orthorhombic BiNO4 (Aem2, #39), free-standing 2D crystal, layer count 2 by r²SCAN+D3(BJ) -> calculated bandgap 3.4 eV
pyrite-type PtO2, (001) surface plane, film thickness 9.8 Å by PBEsol -> conduction band minimum below the vacuum level 6.4 eV
hexagonal ordered Fe3Al0.5Ga0.5Si2 (P6/mmm, #191) by r2SCAN -> single-crystal elastic constant C13 54.78 GPa, single-crystal elastic constant C33 311.2 GPa, single-crystal elastic constant C44 76.77 GPa, maximum zone-centre phonon frequency ω_max of the modelled cell 455.1 cm⁻¹, maximum spin magnetic moment on a single atom 1.899 μ_B, element-resolved orbital moment for the most magnetic element 0.047 μ_B
trigonal ordered GaSb0.875P0.125 (P3m1, #156) by HSE06 -> energy of mixing ΔE_mix (reference states: GaP and GaSb, both in space group P63mc) 24.59 meV atom⁻¹
tetragonal CsFeF4 (P4/nmm, #129), Rb_Cs (site 2 of 2), 1 out of 4 by PBEsol (remark: not the ground state) -> ΔE_sub 0.1 eV
AuAl2, (311)-oriented slab, ~13 Å thick by mBEEF -> electron work function 4.8 eV
tetragonal Ti4TaN4 (I4/m, #87) by HSE06 (remark: doubtful: it includes the strain energy of another functional's geometry) -> ΔHf -1.6 eV atom⁻¹
rhombohedral Pd3Se4 (R-3m, #166), V_Se⁰ (site 1 of 2), 28 atoms per supercell by r²SCAN+rVV10 -> mean radial shift ⟨Δr⟩ of the defect's first neighbours (negative if inward) 0.047 Å, maximum displacement of a host atom from its unrelaxed position 0.200 Å